[HSE06 on r²SCAN geometries] non-crystalline InGaZnO₄ formed by cooling at 3 kelvin per picosecond, O atom (bonded to 2 In, 1 Ga and 1 Zn at 1.85 to 2.46 Å), defect-free, quenched sample 8 (remark: such values missed their lab check; a learned potential made the glass): quadrupole coupling C_Q of ¹⁷O = 4.69 MHz